Calculated properties

r²SCAN+rVV10 run on Si₀.₈₆B₀.₀₇Zn₀.₀₇O₁.₈₉₅ glass (remark: a learned potential made the glass; the cells have voids) finished: longitudinal sound velocity v_l = 5.42 km/s, shear wave velocity = 3.29 km/s
r²SCAN+rVV10 run on SiBZrOxNy glass (Si:B:Zr = 68:27:5, O:N = 41:59) (remark: a learned potential made the glass) finished: longitudinal sound velocity v_l = 8.17 km/s, shear wave velocity = 4.68 km/s
r²SCAN+rVV10 run on amorphous Si52Al29Zr10B9 oxynitride with 16% N (remark: a learned potential made the glass) finished: longitudinal sound velocity v_l = 6.51 km/s, shear wave velocity = 3.74 km/s
r²SCAN+rVV10 run on amorphous Si91B9 oxynitride with 24% N (remark: a learned potential made the glass) finished: longitudinal sound velocity v_l = 6.66 km/s, shear wave velocity = 3.89 km/s
r²SCAN+rVV10 run on B₀.₅₇Li₀.₃₅Al₀.₀₈O₁.₁₅ glass (remark: a learned potential made the glass) finished: longitudinal sound velocity v_l = 5.86 km/s, shear wave velocity = 3.22 km/s
r²SCAN+rVV10 run on SiBOxNy glass (Si:B = 55:45, O:N = 90:10) (remark: a learned potential made the glass) finished: longitudinal sound velocity v_l = 5.34 km/s, shear wave velocity = 3.11 km/s
r²SCAN+rVV10 run on B₀.₅₆La₀.₃₇Si₀.₀₇O₁.₅₃₅ glass (remark: a learned potential made the glass) finished: longitudinal sound velocity v_l = 4.68 km/s, shear wave velocity = 2.37 km/s
r²SCAN+rVV10 run on amorphous Si45Ba30B18La7 oxide (remark: a learned potential made the glass) finished: longitudinal sound velocity v_l = 4.33 km/s, shear wave velocity = 2.29 km/s
r²SCAN+rVV10 run on amorphous Si47Na28B25 oxide (remark: a learned potential made the glass) finished: longitudinal sound velocity v_l = 5.15 km/s, shear wave velocity = 2.99 km/s
r²SCAN+rVV10 run on SiCaBOxNy glass (Si:Ca:B = 68:20:12, O:N = 92:8) (remark: a learned potential made the glass) finished: longitudinal sound velocity v_l = 5.69 km/s, shear wave velocity = 3.33 km/s
r²SCAN+rVV10 run on SiBaBYOxNy glass (Si:Ba:B:Y = 84:6:5:5, O:N = 78:22) (remark: a learned potential made the glass) finished: longitudinal sound velocity v_l = 5.91 km/s, shear wave velocity = 3.46 km/s
r²SCAN+rVV10 run on SiBAlOxNy glass (Si:B:Al = 57:31:12, O:N = 85:15) (remark: a learned potential made the glass) finished: longitudinal sound velocity v_l = 6.27 km/s, shear wave velocity = 3.64 km/s
r²SCAN+rVV10 run on Al₀.₂₈Si₀.₂₇K₀.₂₅B₀.₂O₁.₃₈₅ glass (remark: a learned potential made the glass) finished: longitudinal sound velocity v_l = 4.87 km/s, shear wave velocity = 2.78 km/s
r²SCAN+rVV10 run on Al₀.₆₁Ca₀.₁₇B₀.₁₄Si₀.₀₈O₁.₄₅₅ glass (remark: a learned potential made the glass) finished: longitudinal sound velocity v_l = 6.66 km/s, shear wave velocity = 3.66 km/s
r²SCAN+rVV10 run on SiBOxNy glass (Si:B = 58:42, O:N = 82:18) (remark: a learned potential made the glass) finished: longitudinal sound velocity v_l = 5.99 km/s, shear wave velocity = 3.46 km/s
r²SCAN+rVV10 run on SiLaBOxNy glass (Si:La:B = 81:10:9, O:N = 23:77) (remark: a learned potential made the glass) finished: longitudinal sound velocity v_l = 7.78 km/s, shear wave velocity = 4.41 km/s
r²SCAN+rVV10 run on BMgOxNy glass (B:Mg = 53:47, O:N = 68:32) (remark: a learned potential made the glass) finished: longitudinal sound velocity v_l = 7.22 km/s, shear wave velocity = 3.86 km/s
r²SCAN+rVV10 run on SiBCaOxNy glass (Si:B:Ca = 66:27:7, O:N = 81:19) (remark: a learned potential made the glass) finished: longitudinal sound velocity v_l = 6.70 km/s, shear wave velocity = 3.83 km/s
r²SCAN+rVV10 run on amorphous Si49Al17B17Ca17 oxide (remark: a learned potential made the glass) finished: longitudinal sound velocity v_l = 5.66 km/s, shear wave velocity = 3.25 km/s
r²SCAN+rVV10 run on amorphous Si90B10 oxynitride with 25% N (remark: a learned potential made the glass) finished: longitudinal sound velocity v_l = 6.86 km/s, shear wave velocity = 4.07 km/s
r²SCAN+rVV10 run on amorphous B53Mg47 oxide (remark: a learned potential made the glass) finished: longitudinal sound velocity v_l = 6.71 km/s, shear wave velocity = 3.60 km/s
r²SCAN+rVV10 run on Si₀.₅₈P₀.₁₆Ti₀.₁₅B₀.₁₁O₂.₀₂₅ glass (remark: a learned potential made the glass; the cells have voids) finished: longitudinal sound velocity v_l = 5.18 km/s, shear wave velocity = 3.05 km/s
r²SCAN+rVV10 run on SiBYOxNy glass (Si:B:Y = 65:29:6, O:N = 62:38) (remark: a learned potential made the glass) finished: longitudinal sound velocity v_l = 7.09 km/s, shear wave velocity = 4.10 km/s
r²SCAN+rVV10 run on amorphous B49Si40P11 oxide (remark: a learned potential made the glass) finished: longitudinal sound velocity v_l = 4.95 km/s, shear wave velocity = 3.02 km/s